DFT results

HfRu2TiO8 (space group Cmmm) by r²SCAN => mean density of states in a window of roughly ±0.4 eV centred on E_F 0.575 states/eV per atom, arithmetic mean of the Voigt and Reuss shear moduli 91.87 GPa, VRH-averaged elastic modulus E 244.7 GPa, Poisson's ratio (Voigt–Reuss–Hill average) 0.332, longitudinal wave velocity of the polycrystalline aggregate 7.236 km s⁻¹, polycrystalline transverse sound velocity 3.630 km s⁻¹
CdBe2SSe2 (space group Cmc21, no. 36), on the lattice of Be2ZnSSe2 by PBE0 => frequency of the lowest Γ-point optical mode (negative values denote imaginary frequencies) 62.11 cm^-1
TlYSe2 (space group P63/mmc, no. 194) by PBEsol => bulk modulus B 45 GPa
YAsS2 (space group Cm) by PBEsol (remark: without LO-TO splitting) => top zone-centre optical mode 357 cm^-1
GaCo4Lu (space group F-43m, no. 216) by HSE06 => computed band gap 0.00 eV
ordered In0.6Al0.4As (space group R3m, no. 160), at 2 GPa by HSE06 (remark: without LO-TO splitting) => top zone-centre optical mode 380 cm^-1
Al5Cu4Ir (space group P4/m, no. 83) by r²SCAN => phonon-limited basal-plane resistivity at 300 K 14.66 uOhm cm, c-axis resistivity due to electron-phonon scattering at 300 K 13.31 uOhm cm, λ 0.427, electron mean free path at 300 K 11.69 nm
InSbO4 (space group F-43m) by vdW-DF2 => frequency of the lowest Γ-point optical mode (negative values denote imaginary frequencies) -158.2 cm^-1